- scheelite-type yttrium orthovanadate (I4_1/a), (001) surface, film thickness 5.7 Å: DFT (PBE) average nearest-neighbor distance ⟨dNN⟩ 1.813 Å, separation of the film's two opposite outermost atomic planes 4.623 Å, closest atom–atom distance 1.699 Å
- Fe3Co2Ni (P4/mmm), (110) surface, film thickness 8.1 Å: DFT (PBE) average nearest-neighbor distance ⟨dNN⟩ 2.408 Å, separation of the film's two opposite outermost atomic planes 6.293 Å, closest atom–atom distance 2.363 Å